Calculated properties

| Compound | Space group | System | Theory | Remark | Result |
|---|---|---|---|---|---|
| gallium-doped wurtzite Al0.75Sc0.25N (16.7% of cation sites) | - | (0001) growth plane, +1% biaxial strain, disorder represented by a single quasi-random Al28Sc12Ga8N48 supercell | r2SCAN+rVV10 | - | mean Born effective charge of N (perpendicular to c) -2.72 e; mean Born effective charge of N (along c) -2.89 e |
| the gas-phase reaction Y(guan)3 → Y(guan)2 + guan | - | guan: N,N'-diisopropyl-2-dimethylamidoguanidinato | PBE0-D3(BJ) | - | Y-N distance to the leaving ligand in the reactant 2.367 Å; total Wiberg-Mayer bond order to the leaving ligand 0.86; Bader charge on the leaving ligand in the reactant -0.74 e; electronic dissociation energy to unrelaxed fragments 560 kJ/mol |
| Lu,Nb-codoped polar orthorhombic Hf0.5Zr0.5O2 (Pca2₁) with 12.5% Lu and 12.5% Nb on the cation sites | - | no applied stress, one SQS realization with cell contents Hf12Zr12Lu4Nb4O64 | HSE | not checked against measurements | mean optical permittivity 4.63 |
| otherwise hydrogen-covered silicon (111) face | - | band of the bend of SiH bonded to three Si (4 modes per cell) at the reacting site before the step SiH2Cl2(g) → SiHCl2* + H* (at two neighbouring top atoms (bare Si and bare Si)), cell area 1.2 nm² | GGA-PBEsol | not checked against measurements | infrared intensity (per cell, field normal to the surface) 0.0 km/mol |
| yttrium–tellurium neutral-atom pair in isolation | - | lowest potential curve found, separated-atom asymptote set to zero | scalar-relativistic Hartree-Fock | not checked against measurements | interaction energy (1.4 Å apart) 59.39 eV; interaction energy (1.5 Å apart) 42.14 eV; interaction energy (1.6 Å apart) 29.57 eV; interaction energy (1.8 Å apart) 13.66 eV; interaction energy (2 Å apart) 4.869 eV; interaction energy (2.2 Å apart) 0.367 eV |
| Ta(NtBu)(NEt2)3 adsorbed on bare Ir(111) | - | coverage 0.63 per nm², intact | vdW-DF2 | - | shortest bond from adsorbate Ta to surface Ir 2.65 Å |
| gaseous SiCl3(NSi2H6) | - | NSi2H6: disilylamido | PBE0-D3(BJ) | - | dipole moment 1.51 D; HOMO energy -8.28 eV; calculated HOMO-LUMO gap 7.66 eV; zero-point energy 166.6 kJ/mol; standard entropy at 298 K 442 J/(mol K); harmonic wavenumber of the strongest infrared band 917 cm-1 |
| amorphous SiC:H dielectric whose H atomic fraction is 42% (represented by Si40C44H60) | - | reaction Si-Si + HCl → Si-Cl + H-Si of one molecule with one Si-Si bond, lowest identified by screening such bonds | rev-vdW-DF2 on r2SCAN+rVV10 geometries | barely checked against measurements; the glass is a bond-switching model; probably about 0.2 eV too low, to judge by coupled cluster on molecules | transition-state energy (relative to the free gas and the empty glass) 0.29 eV |
| amorphous Ga2O3 | - | O atom (bonded to 3 Ga; 2.54 Å from the defect) at an O vacancy (charge +2; the missing O was bonded to 3 Ga; nearest metals Ga at 1.7 Å, Ga at 2.0 Å, Ga at 2.0 Å, Ga at 3.0 Å and Ga at 3.5 Å) | r²SCAN | such values missed their lab check; a learned potential made the glass; includes a lasting rearrangement of the glass | quadrupole coupling C_Q of ¹⁷O 6.22 MHz; field-gradient asymmetry η 0.35 |
| the gas-phase dissociative ionization e⁻ + Si(O)HBr → SiOBr⁺ + H + 2 e⁻ | - | - | CCSD(T)//ωB97X-D3(BJ) | not checked against measurements | thermochemical threshold energy at 0 K 12.50 eV |
| Si–H bond cleavage in the silicon cluster model Si(SiH3)2(OH)-H by HF2⁻ in aqueous solution | - | 3 added explicit waters, c(etchant) = 1 mol/L, along the associative path | r2SCAN-D4/SMD//B3LYP-D4 | this method missed its lab check; the change with temperature is unreliable | log10 of the Eyring rate per bond in s⁻¹ (80 °C, 1 mol/L of etchant) 4.3 |
| wurtzite AlN co-doped with Ga (8.33% of cation sites) and Y (8.33% of cation sites) | - | no applied stress, one SQS realization with cell contents Al40Ga4Y4N48 | r2SCAN+rVV10 | not checked against measurements | lattice constant a 3.168 Å; lattice constant c 5.052 Å |
| amorphous Al2O3 with 7.2 OH per nm² | - | reaction O-H* + PH3 → O-PH2* + H2, 1.11 nm² cell, gas at 10 Pa | transition-state theory on ωB97M-V//r2SCAN+rVV10 | r2SCAN+rVV10 missed its lab check on sticking probabilities; includes a surface proton's move; one patch of a glass that a learned potential made; other bonds change too; the slab has a lower form | Arrhenius activation energy of the reaction from the adsorbed state (250 °C) 2.39 eV; log10 of the rate constant of the reaction from the adsorbed state in s⁻¹ (250 °C) -12.1 |
| reaction MoHCp(CO)3* + O* → MoH(CO)3* + cyclo[CH(O)CHCHCHCH]* on Mo(110) | - | - | RPBE//rev-vdW-DF2 | only an estimate, as no saddle converged | activation barrier from the separately adsorbed reactants 3.66 eV |
| free-standing (010) slab of monoclinic (P21/c) HfO2 with 6 cation layers | - | biaxially strained by -3%, no adsorbates | r2SCAN+rVV10 | not checked against measurements | mean bond length of O bound to 2 cations (at the surface) 1.96 Å; mean Bader charge of O bound to 2 cations (at the surface) -1.23 e; mean bond length of O bound to 4 cations (at the surface) 2.19 Å; mean Bader charge of O bound to 4 cations (at the surface) -1.35 e |
| gas-phase reaction P(NHMe)3 → P(NHMe)2 + NHMe | - | - | PBE0-D3(BJ) | not checked against measurements | bond dissociation enthalpy at 298 K 307.0 kJ/mol; reaction entropy at 298 K and 1 bar 189 J/(mol K) |
| clean TiN(100) | - | reaction Ru(tmm)(CO)3 → Ru(tmm)(CO)2* + CO* (Ru(tmm)(CO)3 = tricarbonyl(trimethylenemethane)ruthenium) at a full inhibitor layer of 3-hexyne (bound by hexyne → C6H9* + ½ H2; 2.8 per nm²), 1.78 nm² supercell, gas pressure 10 Pa | transition-state theory on rev-vdW-DF2//r2SCAN+rVV10 | not checked against measurements; from a constrained structure, not a true saddle; its electronic state is in doubt; with estimated vibrations | Arrhenius activation energy of the reaction from the adsorbed state (250 °C) 1.87 eV; log10 of the rate constant of the reaction from the adsorbed state in s⁻¹ (250 °C) -4.9; log10 of the reverse rate constant in s⁻¹ (250 °C) 4.0; log10 of the forward rate per site in s⁻¹, ignoring the reverse reaction (250 °C) -16.2 |
| bare W(110) surface | - | HfI4 adsorbed on a full inhibitor layer of acetylacetone (enol) (bound by Hacac → C5H7O2* + ½ H2; 2.7 per nm²), 1.48 nm² supercell | r2SCAN+rVV10 | - | shortest distance from the molecule's Hf to an inhibitor's H 2.83 Å; height of the precursor's Hf above the undisturbed layer's top heavy atom 3.2 Å; net Bader charge of the adsorbed molecule 0.02 e |
| amorphous mixed oxide of indium, gallium and zinc in the atomic proportions 4:2:3 | - | H atom (neighbours Zn at 1.61 Å (which has 3 O), Zn at 2.01 Å (4 O); nearest O at 2.33 and 2.59 Å) at interstitial H (charge -1; as H on metal; nearest metals Zn at 1.6 Å, Zn at 2.0 Å, Ga at 2.5 Å, In at 3.2 Å and In at 3.2 Å) | HSE06 on r2SCAN geometries | such values missed their lab check, which had only other elements; a learned potential made the glass; usually not the lowest form at this charge | quadrupole coupling C_Q of ²H 0.051 MHz; field-gradient asymmetry η 0.26 |
| Σ75 (7-51)[11-2] symmetric tilt grain boundary in CsCl-type RuAl | - | - | RPBE | not checked against measurements; may depend on the cell's size | grain boundary energy 1.537 J/m² |
| amorphous InGaZnO4 (cooled at 270 K/ps) | - | O atom (bonded to 3 In and 1 Ga; 2.59 Å from the defect) at an O vacancy (charge 0; the missing O was bonded to 2 In, 1 Ga and 1 Zn; nearest metals Zn at 1.8 Å, In at 1.9 Å, In at 2.7 Å, Ga at 3.3 Å and Ga at 3.5 Å) | r²SCAN | not checked against measurements; a learned potential made the glass; includes a lasting rearrangement of the glass; with the core hole its sign may differ | initial-state O 1s binding-energy shift (relative to its element's mean in the defect-free film) -0.20 eV; initial-state O 1s binding-energy shift (relative to the same atom without the defect) -0.27 eV |
| wurtzite AlN | - | substitutional silicon impurity at the nitrogen site, charge +1, spin 1, about Cs symmetry, nucleus: Si with 4 Al at 2.26 to 2.41 Å, part of the defect and with the most spin | DD-PBE0 on HSE06 geometries | the isotropic part lacks core polarization | isotropic ²⁹Si hyperfine coupling a -14.4 MHz; axial ²⁹Si hyperfine coupling b (A∥ = a + 2b) 37.3 MHz |
| (100)-oriented Rh surface | Fm-3m | outermost Rh atom of a relaxed 1×1 slab, thickness 17.1 Å, interlayer spacing 1.90 Å at the cleavage plane | r²SCAN | - | outward displacement from the bulk site -0.07 Å; lateral displacement from the bulk site 0.00 Å; Bader charge -0.05 e; shortest Rh-Rh distance 2.627 Å |
| the aqueous half-reaction [RuO4] + H2O + H⁺ + e⁻ ⇌ [RuO3(OH)(H2O)] | - | - | r2SCAN-D4/SMD//B3LYP-D4 with no outer waters | the same calculation in ωB97M-V/SMD missed its lab check; the method's mean absolute error on like measurements is 0.26 V | standard reduction potential vs SHE 0.51 V |
| 3C-SiC | F-43m | Bi on Si's site, charge +1, no free-carrier scattering | HSE06 (partly with r2SCAN force constants) + T-matrix and Boltzmann transport | the same calculation in r2SCAN missed its lab check on dopants that give free carriers; the defect's scattering is probably a little low; from a small supercell, whose images affect the defect strongly | lattice thermal conductivity at 300 K (1e17 defects/cm³) 534 W/(m K); lattice thermal conductivity at 300 K (1e18 defects/cm³) 497 W/(m K); lattice thermal conductivity at 300 K (1e19 defects/cm³) 381 W/(m K); lattice thermal conductivity at 300 K (1e20 defects/cm³) 174 W/(m K) |
| amorphous mixed oxide of indium, gallium and zinc in the atomic proportions 1:4:1 | - | Ga atom (neighbours O at 1.82, 1.86, 1.86 and 1.92 Å; nearest metal Ga at 3.06 Å; 2.2 Å from the defect) at an O vacancy (charge +2; the missing O was bonded to 3 Ga; nearest metals Ga at 2.0 Å, Ga at 2.1 Å, Ga at 2.2 Å, Ga at 2.9 Å and Ga at 3.5 Å) | r2SCAN ΔSCF | not checked against measurements; a learned potential made the glass; includes a lasting rearrangement of the glass; without the cell's charged background, about 0.2 eV higher per unit of positive charge | core-level Ga 2p binding-energy shift (relative to its element's mean in the defect-free film) 0.53 eV |
| amorphous In2O3 | - | H atom (of a hydroxyl; nearest O at 0.995 and 1.71 Å; its O has In at 2.17 Å (which has 6 O), In at 2.35 Å (6 O)) at interstitial H (charge +1; as a hydroxyl; nearest metals In at 2.4 Å, In at 2.4 Å, In at 2.8 Å, In at 2.9 Å and In at 3.3 Å) | r²SCAN | such values missed their lab check, which had only other elements; a learned potential made the glass | quadrupole coupling C_Q of ²H 0.206 MHz; field-gradient asymmetry η 0.09 |
| amorphous mixed oxide of indium, gallium and zinc in the atomic proportions 1:1:4 | - | O atom (neighbours Zn at 1.89 Å (which has 3 O), Zn at 2.05 Å (5 O), Zn at 2.06 Å (4 O), Zn at 2.15 Å (4 O); 2.86 Å from the defect) at an O vacancy (charge 0; the missing O was bonded to 4 Zn; nearest metals Zn at 1.7 Å, Zn at 1.8 Å, Zn at 2.0 Å, Zn at 2.1 Å and Zn at 2.8 Å) | LAK on r2SCAN geometries | such values missed their lab check; a learned potential made the glass | quadrupole coupling C_Q of ¹⁷O -3.16 MHz; field-gradient asymmetry η 0.82 |
| amorphous Hf2Si2O5N2 | - | reaction Si-N + HF → Si-F + H-N of one molecule with one Si-N bond, at one 1.68 Å bond picked as typical, with the attacked Si bonded to 3 O and 1 N, and the leaving N to 2 Si and 1 Hf at angles of 117° and 121° to the bond | PBE0-D3(BJ) on r2SCAN+rVV10 geometries | a learned potential made the glass; the molecule splits at another bond first | calculated gap of the cell at Γ (in the product) 4.97 eV |
| OH-terminated α-quartz SiO2(0001) with 9.7 OH nm⁻² as geminal silanols | - | C atom (in C3H9Si; bonded to 3 H and Si; one of 3 alike) of the adsorbed product of the step O-H* + SiMe3(NMe2) → O-SiMe3* + HNMe2, surface coverage 0.70 nm⁻² | r2SCAN+rVV10 | the product may have lower forms | bond length C-H 1.09 Å; bond length C-Si 1.86 Å; height above the adsorbate-free surface's top heavy atom 2.2 Å |
| the gas-phase dissociative ionization e⁻ + IrOCl2 → IrCl2⁺ + O + 2 e⁻ | - | - | B2GP-PLYP-D3(BJ)//ωB97X-D3(BJ) | not checked against measurements | thermochemical threshold energy at 0 K 14.47 eV |
| amorphous In-Ga-Zn oxide (In:Ga:Zn = 1:3:2) | - | In atom (neighbours O at 2.13, 2.17, 2.28, 2.29 and 2.30 Å; nearest metal Ga at 3.08 Å; 1.85 Å from the defect) with the most spin in its sphere at an O vacancy (charge +1; the missing O was bonded to 2 In and 2 Zn; nearest metals In at 1.9 Å, In at 2.3 Å, Zn at 2.3 Å, Zn at 2.4 Å and Zn at 3.4 Å) | r²SCAN | a learned potential made the glass; this form is never the stable one in HSE06 | net s spin on the atom (in its PAW sphere) 0.119 electrons; net p spin on the atom (in its PAW sphere) 0.059 electrons; net d spin on the atom (in its PAW sphere) 0.002 electrons |